When a manganese dopant on a cadmium site (MnCd) in CdSiP2 (cadmium silicon phosphide) in I-42d (1 in 10) is calculated with DFT (r2SCAN), the substitution energy is -0.33 eV. When an antimony dopant on a selenium site (SbSe) (site 1 of 4) in MoTaS2Se2 in P3m1 (1 in 12) is calculated with DFT (r2SCAN) (remark: doubtful: it includes the strain energy of another functional's geometry), the substitution energy is 2.03 eV. We ran DFT (r2SCAN) on an indium dopant on an aluminum site (InAl) in Al3PdCa2 in R-3m (1 in 12) and found that its substitution energy is 0.00 eV. When a nitrogen dopant on an oxygen site (NO) (site 3 of 3) in Pb3Mg3P2TeO14 in P321 (1 in 28) is calculated with SevenNet-0 (machine-learned potential), the substitution energy is 4.44 eV. We ran DFT (r2SCAN) on Sn substituting for In (site 2 of 2) in La9In3N2 in P-3m1 (1 in 6) and found that its substitution energy is -0.57 eV. We ran hybrid DFT (HSE06) on Cl substituting for S in BaAu2SnS4 in I222 (1 in 16) (remark: doubtful: it includes the strain energy of another functional's geometry) and found that its substitution energy is 0.40 eV. When Mn substituting for Ni in NiGa5 in I4/mcm (1 in 4) is calculated with hybrid DFT (HSE06) (remark: doubtful), the substitution energy is 2.82 eV. We ran r²SCAN+D3(BJ)-ATM on a bismuth dopant on a tin site (BiSn) in SnGa2CdO6 in C2/c (1 in 4) (remark: doubtful: it includes the strain energy of another functional's geometry) and found that its substitution energy is 2.80 eV. When an antimony dopant on an arsenic site (SbAs) (next to 2 Ga and 2 In) in Ga3InPAs3 in P1 (1 in 12) is calculated with hybrid DFT (HSE06) (remark: doubtful: it includes the strain energy of another functional's geometry), the substitution energy is 0.81 eV. We ran DFT (PBEsol) on a titanium dopant on a uranium site (TiU) in cubic perovskite UKO3 (1 in 7) (remark: doubtful) and found that its substitution energy is 0.94 eV. We ran rMS-RPBEl on a niobium dopant on a molybdenum site (Nb_Mo) in Mo2VCsO8 in P-3 (1 in 6) (remark: doubtful: it includes the strain energy of another functional's geometry) and found that its substitution energy is -2.02 eV. When Pb substituting for In in SrPtIn in P31m (1 in 9) is calculated with r²SCAN+SOC (remark: doubtful: it includes the strain energy of another functional's geometry), the substitution energy is 0.24 eV.